First-principles data

Q: What does r2SCAN give for Si3Ge:Sb (P-4m2, [Sb] = 7.5×10²⁰ cm⁻³, 6.25% of Ge sites) (alloy with chemical order, periodic uncharged dopants, r2SCAN-optimized lattice of the undoped material, site-symmetry group -42m) (remark: not checked against measurements)?
A: The average first-shell distance around antimony is 2.566 Å, the Sb off-center displacement is 0.00 Å and the mean bond distance between the atom to be replaced and its first neighbours in the perfect host crystal is 2.396 Å.

Q: What does ωB97M-V/C-PCM//B3LYP-D4 give for the cleavage of the Si–C bond in Si(CH2SiH3)(OH)2-CH2SiH3 (model cluster for SiC or SiCO) by aqueous HF2⁻ (3 additional explicit H₂O, etchant at 1 mol L⁻¹, associative reaction path) (remark: this method missed its lab check)?
A: The activation free energy at 25 °C (largest rise from the reactants or any earlier minimum) is 145.6 kJ mol⁻¹ and the log10 of the reaction rate per bond in 1/s from the Eyring equation at 25 °C with 1 M etchant is -12.7.

Task: estimate the r2SCAN-D4/SMD//B3LYP-D4 result for the wet-etch step in which HCl in water breaks the Ge-O bond of the GeO2 cluster model Ge(OH)2F-OGe(OH)3 (microsolvated by 3 additional H2O, c(preassociated etchant) = 1 mol/L, associative path) (remark: this method missed its lab check).
Answer: activation free energy at 25 °C (largest rise from the reactants or any earlier minimum) 31.2 kJ mol⁻¹ and log10 of the reaction rate per bond in 1/s from the Eyring equation at 25 °C with the preassociated etchant complex at 1 M 7.3

Q: What does ωB97M-V/C-PCM//B3LYP-D4 give for the aqueous oxidation of the Si-H bond of Si(SiH3)(NH2)(OH)-H (a cluster model of silicon with nitrogen) by peracetic acid (3 additional explicit water molecules, 1 M etchant, stepwise oxidation) (remark: this method missed its lab check; probably overstates the barrier, as another protonated group would leave first)?
A: The activation free energy at 25 °C (largest rise from the reactants or any earlier minimum) is 59.5 kJ mol⁻¹ and the log10 of the reaction rate per bond in 1/s from the Eyring equation at 25 °C with 1 M etchant is 2.4.

Task: estimate the dielectric-dependent range-separated hybrid r2SCAN result for a vacancy of B beside a vacancy of N in free-standing monolayer h-BN (remark: the conduction band edge is a weakly bound state; such values missed their lab check).
Answer: donor ionization energy (+1/0) 6.80 eV and trap depth E_c − E_t (0/−1) 3.64 eV

Task: estimate the r2SCAN ΔSCF on r2SCAN+rVV10 geometries result for a C atom (bonded to H and 2 C, and to Ir of the surface; one of 4 alike) of intact adsorbed aniline on Ir(111) slab with a p(2×2) array of O adatoms in threefold fcc positions (¼ monolayer) (adsorbate coverage of 0.98 per nm²) (remark: not checked against measurements; a bond of the surface opens).
Answer: C 1s BE shift from C coordinated to H and 2 C in gaseous aniline (bonds to heavy atoms 1.39 and 1.40 Å), aligned to the vacuum level by adding the WF of the adsorbate-free surface 0.16 eV, initial-state part of the C 1s shift (relative to C bonded to H and 2 C in gaseous aniline, 1.39 and 1.40 Å from its heavy neighbours, after adding the adsorbate-free surface's work function) 2.75 eV and final-state (screening) part of the C 1s shift (relative to C bonded to H and 2 C in gaseous aniline, 1.39 and 1.40 Å from its heavy neighbours, after adding the adsorbate-free surface's work function) -2.59 eV

Task: estimate the CCSD(T)//ωB97X-D3(BJ) result for the gas-phase dissociative ionization e⁻ + Sn(O)Me2 → SnMe2⁺ + O + 2 e⁻ (remark: not checked against measurements).
Answer: thermodynamic threshold energy at 0 K 11.49 eV

Q: What does PBEsol + defect scattering theory give for C at an interstitial site (C_i) in AuAl (space group P2_1/m) (lattice parameter β = 92 deg) (remark: not checked against measurements; may depend on the cell's size)?
A: The isotropic average of the dilute-limit defect resistivity per at.% is 24.0 μΩ cm per at.%.

Q: What does r2SCAN+rVV10//rev-vdW-DF2 give for RuO2 on CsCl-type RuSi(110) terminated by both Ru and Si (remark: the same calculation in rev-vdW-DF2 missed its lab check on binding energies; the surface itself rearranges)?
A: The harmonic free energy of adsorption at 10 Pa and 200 °C is -3.82 eV, the harmonic free energy of adsorption at 10 Pa and 300 °C is -3.53 eV and the harmonic free energy of adsorption at 10 Pa and 400 °C is -3.25 eV.

Task: estimate the r2SCAN result for an (010)-oriented 180° domain boundary in polar orthorhombic HfO2, space group Pca2_1 (with the tetragonal pattern reversed and the polar layers in register, which is locally Pbca, strained across the polar axis by 0% along a and -3% along b) (remark: not checked against measurements).
Answer: wall polarization change ΔP, with oxygen crossing the cation layer 135.4 μC/cm²

Task: estimate the r2SCAN result for SnO2 (space group P42/mnm) with 3.12% of the Sn atoms replaced by Ta (8.6×10²⁰ cm⁻³) (neutral dopants in a periodic supercell, undoped r2SCAN lattice parameters, without SOC) (remark: the same calculation in HSE06 missed its lab check; the Fermi level is uncertain).
Answer: height of the Fermi level above the valence band top 2.948 eV and absorption-edge blueshift 1.325 eV

Task: estimate the r2SCAN+rVV10 + SOC result for free-standing 2H-phase MoS2 monolayer with one S atom replaced by CH (remark: such values missed their lab check).
Answer: acceptor ionization energy (0/−1) 0.44 eV, trap depth E_c − E_t (0/−1) 1.28 eV and ε(0/-1) vs. vacuum -5.68 eV

Q: What does harmonic transition-state theory on RPBE//rev-vdW-DF2 give for Mo(PF3)* dissociation to Mo* + PF3* over Si-terminated Mo3Si(110) (remark: no saddle was found on the path)?
A: The log10 of the forward rate constant in s⁻¹ at 200 °C is 3.8, the log10 of the forward rate constant in s⁻¹ at 300 °C is 5.8, the log10 of the forward rate constant in s⁻¹ at 400 °C is 7.2 and the log10 of the site-normalized backward rate constant in s⁻¹ at unit coverages, 300 °C is 6.6.

Q: What does HSE06-D3(BJ)//r2SCAN+rVV10 give for the etch step *NH + HCl(g) → Cl (on 1 H) + *NH-H (HCl splitting its H-Cl bond) on F/H-terminated AlN(10-10) (one F per surface Al, one H per surface N) (cell area 0.93 nm²)?
A: The calculated band gap of the thin slab before the reaction step, including surface states is 6.05 eV, the E_HOMO − E_vac of the slab before reaction is -9.18 eV and the E_LUMO (slab, before reaction, vs. vacuum) is -3.14 eV.

Task: estimate the transition-state theory on rev-vdW-DF2//r2SCAN+rVV10 result for the reaction C3H9OSi* + H2 → C3H10OSi + H* at a full inhibitor layer of hexamethyldisilazane (bound by SiMe3(NHSiMe3) + H* → SiC3H9* + SiC3H11N; 2.7 per nm²) on a-Al2O3 with a surface OH coverage of 7.2 per nm² (surface cell area 1.11 nm², p = 10 Pa) (remark: r2SCAN+rVV10 missed its lab check on layers' densities and losses; one patch of a glass that a learned potential made; the slab has a lower form).
Answer: log10(r_net / s⁻¹) per site at 150 °C, competing reactions neglected -17.9, log10(r_net / s⁻¹) per site at 250 °C, competing reactions neglected -13.8, log10(r_net / s⁻¹) per site at 350 °C, competing reactions neglected -11.2 and log10(r_net / s⁻¹) per site at 450 °C, competing reactions neglected -9.3

Task: estimate the a collision-limit estimate on PBE0-D3(BJ) result for the gas-phase reaction InCpCl2 → InCl2 + Cp (remark: not checked against measurements).
Answer: log10 k_∞ (s⁻¹), upper bound, 200 °C -3.5, log10 k_∞ (s⁻¹), upper bound, 300 °C 0.6 and log10 k_∞ (s⁻¹), upper bound, 400 °C 3.4

Task: estimate the HSE06 on r2SCAN geometries result for a Zn atom (bonded to 4 O; 3.27 Å from the defect) at an O vacancy holding two H (charge 0; as two H on metals; the missing O was bonded to 2 Ga and 1 Zn; nearest metals Ga at 1.9 Å, Zn at 2.1 Å, Ga at 2.5 Å, Ga at 3.1 Å and Zn at 3.4 Å) in amorphous InGaZnO4 (remark: such values missed their lab check; a learned potential made the glass).
Answer: QCC C_Q for Zn-67 25.7 MHz

Q: What does rev-vdW-DF2 give for loss of one F atom from adsorbed CF2C(O)CC(CF3)O to the surface, forming CF3C(O)CC(CF)O* and F*, on Al-terminated CuAl2(001) (θ phase) (remark: the surface itself rearranges)?
A: The d(C–F) at the transition state for the bond being cleaved is 1.64 Å, the magnitude of the TS imaginary frequency with the slab atoms held fixed is 115 cm^-1, the Bader charge on the adsorbate in the transition state (net) is -4.08 e and the change in forward activation energy on including zero-point energy is -0.04 eV.

Task: estimate the ωB97X-D3(BJ) result for gaseous Mg(CF3)Cl⁻ (doublet, anion of: chloro(trifluoromethyl)magnesium).
Answer: vibrational zero-point energy 0.358 eV, lowest normal-mode frequency (harmonic) 27 cm^-1 and highest harmonic frequency ω_max 1136 cm^-1

Task: estimate the r2SCAN on r2SCAN+rVV10 geometries result for an N atom (bonded to 2 C and Si; one of 2 alike) of intact adsorbed SiMe2(NMe2)2 on (2×2)-O_hcp/Ru(0001) at θ_O = 0.25 (adsorbate coverage of 0.99 per nm²).
Answer: ground-state Bader charge of N -1.54 e, Bader charge of N with the core hole (hole charge included) -1.34 e and adsorbate Bader electron gain in the core-hole state (overstates charge transfer) 0.43

Q: What does r2SCAN give for polar o-phase (Pca21) Hf0.75Zr0.25O2 containing uncompensated O vacancies at a site concentration of 3.12% (stress-free, Hf24Zr8O62 SQS supercell, one configuration) (remark: not checked against measurements)?
A: The lattice parameter a is 5.255 Å, the unit-cell parameter b is 5.041 Å and the c is 5.052 Å.

Task: estimate the a collision-limit estimate on PBE0-D3(BJ) result for the gas-phase reaction InMe3(NCMe) → InMe3 + MeCN (NCMe: acetonitrile) (remark: not checked against measurements).
Answer: log10 k_∞ (s⁻¹), upper bound, 200 °C 12.4

Task: estimate the HSE06 result for Ag on Si's site in Si2ON2 (space group Cmc21) (with the pure elements as reservoirs) (remark: not checked against measurements).
Answer: ΔH_f (E_F = E_VBM + E_g/2) 9.27 eV, defect charge state q (E_F at midgap) -2 e, energy of formation for net charge +1 with the electron chemical potential at the VBM 11.27 eV, energy of formation for net charge 0 with the electron chemical potential at the VBM 11.68 eV, energy of formation for net charge -1 with the electron chemical potential at the VBM 13.15 eV and energy of formation for net charge -2 with the electron chemical potential at the VBM 15.87 eV

Task: estimate the transition-state theory on optB88-vdW//r2SCAN+rVV10 result for the reaction O-H* + SiPh(OMe)3 → O-SiPh(OMe)2* + MeOH (SiPh(OMe)3 = trimethoxy(phenyl)silane) on methylated amorphous SiO2 (a model of SiOCH), with 2.8 Si-CH3 and 1.4 OH per nm² (1.45 nm² cell, gas at 10 Pa) (remark: r2SCAN+rVV10 missed its lab check on sticking probabilities; one patch of a glass that a learned potential made; the slab may have a lower form).
Answer: Arrhenius activation energy of the reaction from the adsorbed state at 250 °C 1.31 eV, lg(k/s⁻¹) for the reaction starting from the adsorbed state, 250 °C -1.3, log10 of the back-reaction rate constant in s⁻¹ at 250 °C -1.0 and log10 of the reactive sticking probability at 250 °C -8.3

Q: What does CCSD(T)//ωB97X-D3(BJ) give for the gas-phase EI fragmentation pathway BOCl + e⁻ → BO + Cl⁺ + 2e⁻ (remark: not checked against measurements)?
A: The thermodynamic threshold energy at 0 K is 17.97 eV.

Q: What does HSE06 give for a C vacancy (V_C) in cubic diamond (C) (lowest-energy structure taken separately for each charge) (remark: the spin is unsure)?
A: The trap level E_t − E_v (+1/0) is 0.76 eV, the linear pressure coefficient of ε(+1/0) − E_VBM is 1 meV/GPa and the pressure dependence of the (+1/0) level depth below E_C, d(E_C − E_T)/dP is 4 meV/GPa.

Q: What does PBE0-D3(BJ)//ωB97X-D3(BJ) give for the reaction ZnFI(g) + e⁻ → ZnF(g) + I⁻(g) (remark: not checked against measurements)?
A: The thermodynamic threshold energy at 0 K is 0.26 eV.

Task: estimate the LAK on r2SCAN geometries result for an O atom (bonded to 3 In; 3.10 Å from the defect) at an O vacancy (charge 0; the missing O was bonded to 3 In; nearest metals In at 1.7 Å, In at 2.0 Å, In at 2.6 Å, In at 3.8 Å and In at 3.8 Å) in amorphous In2O3 (remark: such values missed their lab check; a learned potential made the glass; it may ionize in a larger cell).
Answer: ¹⁷O quadrupole coupling constant (C_Q) 4.09 MHz

Task: estimate the PBEsol result for polar orthorhombic (Pca21) ZrO2 with uncompensated vacancies on 1.56% of the O sites (stress-free, Zr32O63 cell, single domain, axis 1 the long one and 3 along the polarization as counted from fluorite) (remark: not checked against measurements).
Answer: elastic stiffness constant C11 365 GPa, elastic stiffness constant C22 367 GPa, elastic stiffness constant C33 345 GPa, elastic stiffness constant C23 121 GPa, elastic stiffness constant C13 112 GPa and elastic stiffness constant C12 147 GPa

Task: estimate the r2SCAN result for interstitial H at the core of the basal 30° Shockley partial dislocation with C core atoms in SiC (space group P6_3mc) (4H polytype, Burgers vector 1/3⟨1-100⟩, line along ⟨11-20⟩, glide plane (0001), core structure: glide set, with its core atoms paired along the line, one defect per 12.3 Å of line) (remark: not checked against measurements).
Answer: 0/-1 charge-state transition energy at the dislocation core, referenced to the bulk valence band edge 1.32 eV and +1/-1 charge-state transition energy in the bulk crystal, away from the dislocation, referenced to the bulk valence band edge 1.35 eV

Task: estimate the PBEsol result for WNiP2 (space group P63/mmc) (r2SCAN structure).
Answer: ballistic conductance per unit area across the (0001) plane 0.383 ×10¹⁵ S/m², ballistic conductance per unit area across the (10-10) plane 0.374 ×10¹⁵ S/m², ballistic conductance per unit area across the (11-20) plane 0.369 ×10¹⁵ S/m² and ballistic conductance per unit area across the (10-11) plane 0.378 ×10¹⁵ S/m²

Q: What does ωB97M-V//ωB97X-D3(BJ) give for an intermediate species in the vapor-phase ligand exchange of RhCl(CO)2 with Al(CH3)3 producing Rh(CH3)(CO)2 and Al(CH3)2Cl (singlet, both breaking and forming bonds present) (remark: not checked against measurements)?
A: The relative enthalpy at 298 K (vs. separated reactants) is -170.1 kJ mol⁻¹.